r2SCAN gives Cl in place of Si at the coincidence phase boundary where Si-terminated NiSi₂(111) meets Si-terminated 3C-SiC(111) (interfacial solute density of one atom per 1.13 nm², 9:13 surface cells in coincidence at 13.9°, SiC side strained by 2.9% and 2.9%) (remark: not checked against measurements; an idealized interface, with no sites tried inside the SiC; the conductor would break within itself first; includes a transfer of charge that parted faces wouldn't have) a segregation energy at the SiC fracture surface relative to substitutional solute in bulk NiSi₂ (negative if favourable) of -5.28 eV.